Si in Fd-3m, #227, recoiling Si atom, 144-atom simulation box at 0 K, one trajectory at recoil energy 11.9 eV, 4 bonded Si neighbours, knock-on along [-0.33 -0.95 -1] at 49° to the direction towards one of them, Si atom 3.7 Å forward along the recoil axis and 0.9 Å off it / r²SCAN molecular dynamics / instantaneous KE of the primary recoil (t = 37.17 fs) 3.15 eV / instantaneous KE of the primary recoil (t = 57.37 fs) 1.27 eV / instantaneous KE of the primary recoil (t = 85.28 fs) 0.23 eV
MgO in Fm-3m, #225, recoiling Mg atom, PKA bonded to 6 O, 184-atom supercell, T = 0 K, recoil about 3° off [211] and 37° from the direction to a bonded neighbor, impact parameter 1.1 Å with the O atom 3.5 Å ahead, single trajectory at a PKA energy of 56.3 eV / r²SCAN molecular dynamics / instantaneous KE of the primary recoil (t = 33.93 fs) 1.49 eV / instantaneous KE of the primary recoil (t = 51.24 fs) 0.62 eV / instantaneous KE of the primary recoil (t = 76.84 fs) 0.24 eV / instantaneous KE of the primary recoil (t = 116.6 fs) 0.04 eV / instantaneous KE of the primary recoil (t = 171.35 fs) 0.04 eV / instantaneous KE of the primary recoil (t = 257.59 fs) 2.10 eV
SiC in P6<sub>3</sub>mc, #186, recoiling C atom, 4H stacking, struck atom on one of the non-equivalent sites with 4 Si first neighbours, 0 K cell of 192 atoms, knock-on direction [-0.03 -0.97 1 0.8], tilted 57° from the vector to a bonded neighbour, Si atom 4.1 Å ahead along the recoil line and 1.6 Å off it, individual trajectory with 22.6 eV initial kinetic energy / r²SCAN molecular dynamics / instantaneous KE of the primary recoil (t = 24.24 fs) 3.47 eV / instantaneous KE of the primary recoil (t = 37.08 fs) 1.27 eV / instantaneous KE of the primary recoil (t = 54.68 fs) 0.07 eV / instantaneous KE of the primary recoil (t = 82.63 fs) 0.13 eV / instantaneous KE of the primary recoil (t = 121.73 fs) 0.43 eV / instantaneous KE of the primary recoil (t = 182.28 fs) 0.71 eV
SiGe in F-43m, recoiling Si atom, bonded to 4 Ge, 144-atom cell at 0 K, kicked about 3° off [111], 3° from pointing at a bonded neighbour, on a line that passes 0.1 Å from the Ge atom 2.4 Å ahead, one trajectory after a recoil of 15.7 eV / r²SCAN molecular dynamics / instantaneous KE of the primary recoil (t = 3.27 fs) 14.67 eV / instantaneous KE of the primary recoil (t = 5.55 fs) 12.17 eV / instantaneous KE of the primary recoil (t = 8.13 fs) 7.16 eV / instantaneous KE of the primary recoil (t = 11.54 fs) 0.79 eV / instantaneous KE of the primary recoil (t = 17.3 fs) 2.65 eV / instantaneous KE of the primary recoil (t = 25.75 fs) 5.04 eV